{"formula": "CdHg₂STe₂", "sg": "P3m1", "xc": "DFT (r2SCAN)", "ΔE_f [eV/atom]": -0.34}
{"formula": "Mg₃TiPd₄", "sg": "P4/mmm", "xc": "DFT (r2SCAN)", "remark": "doubtful", "near-Fermi-level density of states (DOS, window half-width ≈ 0.2 eV) [states/eV per atom]": 0.520}
{"formula": "Ti₂MoCu", "sg": "P4/mmm", "xc": "DFT (r2SCAN)", "ΔE_f [eV/atom]": -0.14}
{"formula": "Ba2La2NaAgS6", "sg": "Amm2", "xc": "DFT (PBEsol)", "ΔE_f [eV/atom]": -1.79}
{"formula": "Lu2Ge2O7", "sg": "C2/m", "xc": "DFT (r2SCAN)", "orientationally averaged electronic relative permittivity ε_r,∞": 3.330, "long-wavelength refractive index n_∞ averaged over polarisation directions": 1.825}
{"formula": "LaAgSb₂", "sg": "P4/nmm", "xc": "hybrid DFT (HSE06)", "average volume per atom [A^3/atom]": 26.6}
{"formula": "Si2GeAl", "sg": "Cm", "case": "on the lattice of Si2GeSn", "xc": "DFT-LDA", "near-Fermi-level density of states (DOS, window half-width ≈ 0.2 eV) [states/eV per atom]": 0.376, "mean Fermi velocity ⟨v_F⟩ [10⁵ m/s]": 7.864}
{"formula": "ordered InP₀.₇₅Sb₀.₂₅", "sg": "Pmm2", "xc": "DFT (PBEsol)", "bulk modulus K [GPa]": 59}